{"compound": "behierite (tantalum orthoborate)", "method": "r²SCAN", "energy of formation [eV/atom]": -2.93}